First-principles data

Mg₂LiNaCl₆ (#146) by r2SCAN -> mass per unit volume 2.29 g/cm^3, signed distance to the hull of all other phases (positive above) 32 meV/atom, energy of cohesion 3.49 eV atom⁻¹
BiLi₂SbO₆ (#146) by r2SCAN -> mass per unit volume 6.16 g/cm^3, signed distance to the hull of all other phases (positive above) 48 meV/atom, energy of cohesion 4.06 eV atom⁻¹
CdZn2O3 (Cmc21) by r2SCAN -> mass per unit volume 6.15 g/cm^3, signed distance to the hull of all other phases (positive above) 25 meV/atom, energy of cohesion 3.57 eV atom⁻¹
Zr₅Cu₃Te₁₂ (#10) by r2SCAN -> mass per unit volume 6.02 g/cm^3, signed distance to the hull of all other phases (positive above) 18 meV/atom, energy of cohesion 4.19 eV atom⁻¹, electronic DOS g(EF) 0.18 per eV per atom
Rb2Rh4P3 (I4/mmm) by r2SCAN -> mass per unit volume 5.18 g/cm^3, signed distance to the hull of all other phases (positive above) 32 meV/atom, energy of cohesion 4.44 eV atom⁻¹, electronic DOS g(EF) 0.58 per eV per atom
CaCu5-type YCu5 (P6/mmm) by r2SCAN -> mass per unit volume 7.74 g/cm^3, signed distance to the hull of all other phases (positive above) -34 meV/atom, energy of cohesion 4.13 eV atom⁻¹, electronic DOS g(EF) 0.47 per eV per atom
RaGe(BO3)2 (R-3) by r2SCAN -> mass per unit volume 5.68 g/cm^3, signed distance to the hull of all other phases (positive above) 36 meV/atom, energy of cohesion 6.01 eV atom⁻¹
perovskite CrTlO₃ by r2SCAN -> mass per unit volume 9.13 g/cm^3, signed distance to the hull of all other phases (positive above) 146 meV/atom, energy of cohesion 4.39 eV atom⁻¹
CCl₄ (#215) by optB86b-vdW -> mass per unit volume 1.84 g/cm^3, signed distance to the hull of all other phases (positive above) 40 meV/atom
Ba8Ge (Fm-3m) by r2SCAN -> mass per unit volume 3.39 g/cm^3, energy of cohesion 2.39 eV atom⁻¹, electronic DOS g(EF) 0.87 per eV per atom
Be₂CaSb₂ (#164) by r2SCAN+rVV10 -> mass per unit volume 4.57 g/cm^3, energy of cohesion 3.51 eV atom⁻¹
Al₂LaGe₂ (#164) by r2SCAN -> mass per unit volume 5.01 g/cm^3, signed distance to the hull of all other phases (positive above) -34 meV/atom, energy of cohesion 4.33 eV atom⁻¹, electronic DOS g(EF) 0.34 per eV per atom
FrB3O5 (C2/c) by r2SCAN -> mass per unit volume 5.11 g/cm^3, signed distance to the hull of all other phases (positive above) 64 meV/atom
KFeS2 (C2/c) by r2SCAN -> mass per unit volume 2.64 g/cm^3, signed distance to the hull of all other phases (positive above) -62 meV/atom, energy of cohesion 3.90 eV atom⁻¹ [experiment: density = 2.56 g/cm³]
Al₂CaSe₄ (#97) by r2SCAN -> mass per unit volume 3.83 g/cm^3, energy of cohesion 4.15 eV atom⁻¹
Zr₅Ge₃B (#12) by r2SCAN -> mass per unit volume 6.79 g/cm^3, signed distance to the hull of all other phases (positive above) 171 meV/atom, energy of cohesion 5.89 eV atom⁻¹, electronic DOS g(EF) 0.58 per eV per atom